First-principles data

Q: What does HSE06 give for a neutral Fe-on-Zn antisite in MnFe2ZnN in P4/mmm (30-atom cell)?
A: The electronic density of states near the Fermi level (within about 0.4 eV) is 0.220 states/eV per atom, the spin polarisation of the electronic states near the Fermi level is -50.84 %, the total spin moment per cell is 54.65 μ_B and the maximum spin magnetic moment on a single atom is 3.480 μ_B.

Q: What does r2SCAN give for a Cd-on-Zr substitution (Cd_Zr) in ferroelectric orthorhombic zirconium oxide (x_Cd = 12.5%)?
A: The total spin moment per cell is 2 μ_B and the maximum spin magnetic moment on a single atom is 0.453 μ_B.

Q: What does rev-vdW-DF2 give for a neutral Mg-on-Rh antisite in SrMg2Rh in R3m (32-atom cell)?
A: The electronic density of states near the Fermi level (within about 0.4 eV) is 0.578 states/eV per atom.

Q: What does LDA give for BaZn₃Ga(100) in I4mm (9.0-Å-thick slab) (remark: doubtful: it includes the strain energy of another functional's geometry)?
A: The E_surf is 0.90 J/m2.

Task: estimate the r2SCAN result for Ca₄Pb₆As₆O₂₄BrCl in P3̄.
Answer: CBM effective mass 1.00 m0

Task: estimate the r2SCAN result for a Be-on-Cu substitution (Be_Cu) in cubic cuprous nitride (1 out of 24).
Answer: unit-cell edge length a 3.766 Å, avg. dopant–NN distance (2 neighbors) 1.628 Å and change in average atomic volume -1.808 %

Task: estimate the r2SCAN result for Nb₃WMo₆ in P2₁/m.
Answer: electronic density of states near the Fermi level (within about 0.4 eV) 0.498 states/eV per atom

Task: estimate the PBEsol+DMFT result for a (100)-oriented film of YNiSiN (≈7-Å-thick layer, indices in the ordered crystal's lattice basis).
Answer: largest persistent d-electron local moment in the paramagnet 0.064 μ_B, largest instantaneous d-shell moment m_inst 0.975 μ_B and quasiparticle mass enhancement 1.106

Q: What does r2SCAN give for Ta₄GaB(110) in P4/mcc (8.5-Å-thick slab)?
A: The average nearest-neighbor distance is 2.405 Å, the film thickness t from the outermost nuclear positions is 7.684 Å and the smallest interatomic separation is 2.360 Å.

Q: What does r2SCAN+rVV10+SOC give for the (11-20) surface of InSbSe2 in R-3m (14.6 Å film)?
A: The work function Φ is 4.16 eV.

Q: What does HSE06 give for a neutral Ti-on-Sn antisite in TiAu2Sn in P4/mmm (32-atom cell)?
A: The electronic density of states near the Fermi level (within about 0.4 eV) is 0.540 states/eV per atom.

Task: estimate the LDA result for a neutral Te-on-Se antisite (site 2 of 3) in Ga8TeSe3S4 in Pm (32-atom cell, from the pure elements) (remark: doubtful: it includes the strain energy of another functional's geometry).
Answer: formation energy E_f 0.56 eV

Q: What does PBEsol give for CaSn₂Te₃(101̄0) in P3̄m1 (15.4-Å-thick slab)?
A: The E_surf is 0.45 J/m2.

Task: estimate the PBEsol result for the (11-20) surface of VS in P-6m2 (6.2 Å film).
Answer: electronic density of states near the Fermi level (within about 0.2 eV) 0.687 states/eV per atom, spin polarisation of the electronic states near the Fermi level 17.98 % and maximum spin magnetic moment on a single atom 1.317 μ_B

Task: estimate the r2SCAN+SOC result for an In-on-W substitution (In_W) in α-tungstic oxide in P4/ncc (x_In = 12.5%).
Answer: theoretical widest DOS gap near the Fermi level EF 0.961 eV and theoretical highest occupied to lowest unoccupied eigenvalue gap 0.000 eV
As measured, undoped WO3 (phase not stated) has a band gap of 2.8 eV (orthorhombic).

Task: estimate the vdW-DF3-opt2 result for W₆Mo in Fmmm.
Answer: electronic density of states near the Fermi level (within about 0.4 eV) 0.543 states/eV per atom

Q: What does HSE06 give for the neutral O vacancy (V_O) (site 1 of 2) in Zr₈CO₃ in C2/m (pure-element reservoirs, 36-atom supercell) (remark: doubtful: it includes the strain energy of another functional's geometry)?
A: The formation energy E_f is 5.42 eV.

Task: estimate the r2SCAN result for Zr₁₆Zn₁₅Cu in Fm3̄m.
Answer: unit-cell edge length a 13.28 Å

Q: What does HISS give for double perovskite MgNd₂TiO₆?
A: The theoretical band gap Eg is 5.68 eV.

Task: estimate the HSE06 result for TlInF₃(110) in C2/m (8.4-Å-thick slab).
Answer: theoretical minimum vertical band gap 3.832 eV

Task: estimate the rev-vdW-DF2 result for the (110) surface of YScInAl in F-43m (12.5 Å film).
Answer: theoretical band gap Eg 0.00 eV

Q: What does r2SCAN give for a H-on-O substitution (H_O) in Ca₄AsBiO in I4mm (1 out of 5)?
A: The total spin moment per cell is 1 μ_B and the maximum spin magnetic moment on a single atom is 0.091 μ_B.

Q: What does LDA give for rock-salt tin monoarsenide(110) in Fm3̄m (16.2-Å-thick slab)?
A: The work function Φ is 4.68 eV.

Q: What does r2SCAN give for SrMgZn(001) in P4/nmm (8.0-Å-thick slab)?
A: The work function Φ is 2.27 eV.

Task: estimate the PBEsol result for Ta₃Mo(100) in I4/mmm (11.5-Å-thick slab).
Answer: work function Φ 4.78 eV

Task: estimate the PBEsol result for the neutral As vacancy (V_As) in CaRhAsF in P4/nmm (supercell size: 32 atoms).
Answer: electronic density of states near the Fermi level (within about 0.4 eV) 0.309 states/eV per atom

Q: What does MS1 give for the neutral Fr vacancy (V_Fr) in FrAsH in C2/m (pure-element reservoirs, 36-atom supercell) (remark: doubtful: it includes the strain energy of another functional's geometry)?
A: The formation energy E_f is 1.46 eV.

Task: estimate the r2SCAN+rVV10 result for neutral antisite Sn on the Pd sublattice (Sn_Pd) (11-fold site) in Pd₅SnSe in P4/mmm (pure-element reservoirs, 28-atom supercell).
Answer: formation energy E_f 1.05 eV

Task: estimate the r2SCAN result for Hf₂RuAu₆(001) in C2/m (6.2-Å-thick slab).
Answer: electronic density of states near the Fermi level (within about 0.2 eV) 0.636 states/eV per atom

Task: estimate the HSE06 result for Bi substituting for Cr in L12 CrPt3 in Pm-3m (1 in 8) (remark: doubtful).
Answer: total spin moment per cell 24.27 μ_B

Q: What does HSE06 give for the neutral Hg vacancy (V_Hg) (site 3 of 3) in CdHg₆ZnSe₈ in P4̄2m (supercell size: 32 atoms)?
A: The theoretical widest DOS gap near the Fermi level EF is 0.543 eV and the theoretical highest occupied to lowest unoccupied eigenvalue gap is 0.000 eV.

Task: estimate the r2SCAN result for a neutral Al vacancy (next to 3 Cu and 3 Pt) in Pt2NiCuAl6 in P3m1 (30-atom cell).
Answer: average outward relaxation of the first-neighbor shell around the defect -0.069 Å and largest displacement of a host atom 0.071 Å